1. Sb_Mo substitutional defect in amorphous MoN, mean across local environments, one per site: PBEsol on r²SCAN geometries (remark: not checked against measurements; a learned potential made the glass; other atoms move most in some hops; some hops don't start from their lowest state; sites were chosen for an easy hop of the host's atom) energy barrier for hopping into an adjacent Mo vacancy 0.62 eV